Computed values

Nb$_{2}$Se$_{3}$Te, atomically thin sheet, +3% biaxial strain in its plane by rev-vdW-DF2 -> calculated band gap 0.0 eV
W$_{2}$SeTe$_{3}$, atomically thin sheet by HSE06@PBE -> calculated band gap 1.7 eV
cinnabar mercury telluride by DFT-r2SCAN -> calculated band gap 1.0 eV; vs experiment: HgTe (F-43m): band gap 0.0 eV (300 K)
HfSi$_{3}$C$_{4}$ [P3m1, No. 156], at 6 GPa by mBJ -> calculated band gap 1.5 eV